compound, space group, functional, Mn orbital magnetic moment (spin quantization axis along b) [μB], orbital magnetic moment of manganese with spins along c [μB]
MnCo2Ni5, Fmm2, r2SCAN + SOC, 0.013, 0.016